## monoclinic gallium aluminum sulfide (GaAlS3) (space group Cc, #9), +1.5% uniaxial strain parallel to [001]
r2SCAN+D3(BJ)-ATM results
lowest optical phonon at the zone centre (negative if imaginary): 83.60 cm⁻¹
mean electronic relative permittivity: 5.009
long-wavelength refractive index (mean over directions): 2.238

## indium vanadate-V, (001) biaxial strain, ε = -3%
DD-RSH-CAM results
calculated smallest direct gap: 3.941 eV

## hexagonal barium copper silicide (BaCuSi) (space group P63/mmc, #194)
BLYP results
formation energy: -0.36 eV/atom

## monoclinic TaV2CN2 (space group Cm, #8)
r2SCAN results
volume: 9.6 Å³/atom

## rhombohedral Si5C3 (space group R3m, #160)
r2SCAN results
volume: 12.4 Å³/atom

## KYLuF7 (space group Amm2)
r2SCAN+D3(BJ) results
electron effective mass: 0.60 m_e

## monoclinic TeSe3O12 (space group P2, #3), +3% shear deformation between [001] and [010]
PBEsol results
remark: without LO-TO splitting
highest zone-center phonon: 733 cm-1

## trigonal Ti3S2Se4 (space group P3m1, #156), +1% biaxial strain parallel to (0001), zero out-of-plane strain
optB88-vdW results
density of states within about 0.2 eV of the Fermi level: 0.244 states/eV per atom
energy relative to the unstrained cell: 1.900 meV/atom
mean in-plane stress, positive in tension: 1.442 GPa